With DFT-HSE06, we obtain for tetragonal TbNi2P2 (I4/mmm) a computed Eg of 0.0 eV. Calculations on a neutral V_Ag center (site 2 of 4) in orthorhombic Ag6InSb (Pmm2) (32 atoms per supercell) with OFR2 yield a DOS within ~0.4 eV of EF of 0.297 states/eV per atom.